[r2SCAN] Rh₆ZrGe₄ (P-6m2, no. 187), neutral germanium vacancy (9-fold site), 33-atom cell: density of states within about 0.4 eV of the Fermi energy = 0.533 states/eV per atom
[HSE06] PtRu₆Ta₅ (Immm, no. 71): density of states within about 0.4 eV of the Fermi energy = 0.350 states/eV per atom